{"formula": "LiNaS4Y2", "sg": "P1", "case": "P1 order", "xc": "LDA", "remark": "doubtful: it includes the strain energy of another functional's geometry", "E − E(C2/m ordering) [meV/atom]": 33.55}
{"formula": "MgO2Zn", "sg": "R-3m", "xc": "PBE", "remark": "doubtful: it includes the strain energy of another functional's geometry", "E − E(C2/m ordering) [meV/atom]": 3.016}
{"formula": "Ag2AlInO4", "sg": "P1", "xc": "PBEsol+D3(BJ)", "remark": "doubtful: it includes the strain energy of another functional's geometry", "E − E(C2/m ordering) [meV/atom]": -6.673}
{"formula": "N2ScY", "sg": "Cm", "xc": "LAK", "remark": "doubtful: it includes the strain energy of another functional's geometry", "E − E(C2/m ordering) [meV/atom]": -4.057}